First-principles data

When rutile TiO2 with 1 Ti replaced by Y and 1 by Sb in a supercell of 16 formula units (most stable ordering identified (Cm), optimized at zero stress) is calculated with r2SCAN+rVV10 (remark: not checked against measurements; the rutile cell can't hold a distortion that may lower it), the ECN of Y is 6, the maximum yttrium offset with respect to its site in the ideal structure is 0.15 Å, the mean bond distance around Sb is 1.980 Å, the minimum first-shell bond length R_min of Sb is 1.953 Å, the ECN of Sb is 6 and the maximum antimony offset with respect to its site in the ideal structure is 0.01 Å.
When tetragonal (P42/nmc) ZrO2 with Y on 3.12% of the cation sites and H on 1.56% of the anion sites (stress-free, one quasi-random Zr31YO63H cell) is calculated with r2SCAN+rVV10, the effective coordination number (ECN) of Y is 7.6, the mean bond length around Y is 2.272 Å, the effective coordination number (ECN) of Zr is 6.7, the mean bond length around Zr is 2.155 Å, the effective coordination number (ECN) of O is 3.4 and the mean bond length around O is 2.158 Å.
When tetragonal (P42/nmc) ZrO2 co-doped with Y on 3.12% and Gd on 3.12% of the cation sites, with compensating vacancies on 1.56% of the O sites (fully relaxed, single Zr30YGdO63 SQS) is calculated with r2SCAN+rVV10, the effective coordination number (ECN) of Y is 7.6, the mean bond length around Y is 2.309 Å, the effective coordination number (ECN) of Zr is 6.8, the mean bond length around Zr is 2.158 Å, the effective coordination number (ECN) of Gd is 7.8 and the mean bond length around Gd is 2.348 Å.